{"formula": "α-cristobalite SiO2(101) slab bearing 4.9 single silanols (≡Si-OH) per square nanometer of surface", "case": "band of the Si-O stretch of OH bonded to Si (mixed with the motion of the slab's own bonds; bend of CH bonded to two C and Ir; one mode per cell) at the reacting site after the step O-H* + Ir(MeCp)(chd) → O-Ir(chd)* + MeCpH (chd = 1,3-cyclohexadiene), 1.6 nm² cell", "xc": "DFT-PBEsol", "remark": "not checked against measurements; the product may have lower forms", "infrared intensity (per cell, field normal to the surface) [km/mol]": 12}